monoclinic NpKCl5 (space group C2/c, No. 15) was studied in r²SCAN+rVV10, where its sizes of spin moments (with spin-orbit coupling, Np) equals 2.68 μB.